First-principles data

C (Fd-3m), Ni on C's site, charge +1, spin 1/2, about C2v symmetry, nucleus: C with 4 C at 1.53 to 1.55 Å, 3.84 Å from the atom with the most spin, mean of 4 alike; HSE06; A(¹³C) principal value (smallest in magnitude): 10.1 MHz; middle principal component of the carbon-13 HFC tensor (ordered by magnitude): 10.3 MHz; ¹³C hyperfine tensor eigenvalue with the largest absolute value: 17.0 MHz; core-polarization correction to the ¹³C Fermi-contact hyperfine coupling: -2.11 MHz
4H-SiC, substitutional B on the Si site paired with substitutional Mg on the Si site, 4H polytype, charge 0, spin 3/2, on the quasi-cubic site of Si and the quasi-cubic site of Si, about C1 symmetry, nucleus: C with 3 Si at 1.85 to 1.87 Å and 1 Mg at 2.12 Å, 3.52 Å from the atom with the most spin, mean of 2 alike; HSE06 (remark: the ground state is unsure); A(¹³C) principal value (smallest in magnitude): -0.39 MHz; middle principal component of the carbon-13 HFC tensor (ordered by magnitude): -0.79 MHz; ¹³C hyperfine tensor eigenvalue with the largest absolute value: 42.1 MHz; core-polarization correction to the ¹³C Fermi-contact hyperfine coupling: -17.1 MHz